First-principles data

According to DD-r2SCANH with spin-orbit coupling, KLa2CuS6 (C2/c) has an energy by which the lowest direct gap exceeds the band gap with the DD-r2SCANH functional of 0.06 eV.
According to DD-r2SCANH with spin-orbit coupling, Cs2TiI2Br4 (I4/mmm) has an energy by which the lowest direct gap exceeds the band gap with the DD-r2SCANH functional of 0.05 eV.
At the DD-r2SCANH with spin-orbit coupling level, KCuS (Pnma) shows an energy by which the lowest direct gap exceeds the band gap with the DD-r2SCANH functional of 0.03 eV.
According to DD-r2SCANH with spin-orbit coupling, SrPa2O6 (P-31m) has an energy by which the lowest direct gap exceeds the band gap with the DD-r2SCANH functional of 0.23 eV.
According to DD-r2SCANH with spin-orbit coupling, MoO3 (Ima2) has an energy by which the lowest direct gap exceeds the band gap with the DD-r2SCANH functional of 0.00 eV.
According to DD-r2SCANH, Li2MgSiO4 (I-42m) has an energy by which the lowest direct gap exceeds the band gap with the DD-r2SCANH functional of 0.41 eV.
At the DD-r2SCANH with spin-orbit coupling level, LaTiBO5 (P3_1) shows an energy by which the lowest direct gap exceeds the band gap with the DD-r2SCANH functional of 0.02 eV.
According to DD-r2SCANH, NaAlO2 (P3_121) has an energy by which the lowest direct gap exceeds the band gap with the DD-r2SCANH functional of 0.15 eV.
At the DD-r2SCANH level, BeCN2 (Cm) shows an energy by which the lowest direct gap exceeds the band gap with the DD-r2SCANH functional of 0.94 eV.
According to DD-r2SCANH with spin-orbit coupling, CaLu2O2F4 (P-3m1) has an energy by which the lowest direct gap exceeds the band gap with the DD-r2SCANH functional of 0.33 eV.
According to DD-r2SCANH with spin-orbit coupling, K3TeF (Pm-3m) has an energy by which the lowest direct gap exceeds the band gap with the DD-r2SCANH functional of 0.00 eV.
According to DD-r2SCANH with spin-orbit coupling, Ruddlesden-Popper Rb2CdCl4 has an energy by which the lowest direct gap exceeds the band gap with the DD-r2SCANH functional of 0.48 eV.
At the DD-r2SCANH with spin-orbit coupling level, LaTeBr (P4/nmm) shows an energy by which the lowest direct gap exceeds the band gap with the DD-r2SCANH functional of 0.00 eV.
At the DD-r2SCANH with spin-orbit coupling level, Rb2Nb2P2S11 (P2_1/m) shows an energy by which the lowest direct gap exceeds the band gap with the DD-r2SCANH functional of 0.00 eV.
According to DD-r2SCANH with spin-orbit coupling, NaAuF4 (P4_2/m) has an energy by which the lowest direct gap exceeds the band gap with the DD-r2SCANH functional of 0.03 eV.
According to DD-r2SCANH with spin-orbit coupling, Cs2ZnSiO4 (Cm) has an energy by which the lowest direct gap exceeds the band gap with the DD-r2SCANH functional of 0.04 eV.
According to DD-r2SCANH with spin-orbit coupling, CsAsF6 (R-3m) has an energy by which the lowest direct gap exceeds the band gap with the DD-r2SCANH functional of 0.03 eV.
According to DD-r2SCANH with spin-orbit coupling, K2PtCl6-type Rb2HfCl6 has an energy by which the lowest direct gap exceeds the band gap with the DD-r2SCANH functional of 0.00 eV.
At the DD-r2SCANH with spin-orbit coupling level, matlockite-type BaBrF shows an energy by which the lowest direct gap exceeds the band gap with the DD-r2SCANH functional of 0.00 eV.
According to DD-r2SCANH, ScAl(OH)6 (P2_1) has an energy by which the lowest direct gap exceeds the band gap with the DD-r2SCANH functional of 0.04 eV.
At the DD-r2SCANH with spin-orbit coupling level, LiCdI3 (P-3m1) shows an energy by which the lowest direct gap exceeds the band gap with the DD-r2SCANH functional of 0.21 eV.
According to DD-r2SCANH with spin-orbit coupling, LiAuF4 (P2_1/c) has an energy by which the lowest direct gap exceeds the band gap with the DD-r2SCANH functional of 0.17 eV.
According to DD-r2SCANH with spin-orbit coupling, RbCuSe (P63/mmc) has an energy by which the lowest direct gap exceeds the band gap with the DD-r2SCANH functional of 0.00 eV.
According to DD-r2SCANH, gypsum (CaSO4·2H2O) has an energy by which the lowest direct gap exceeds the band gap with the DD-r2SCANH functional of 0.01 eV.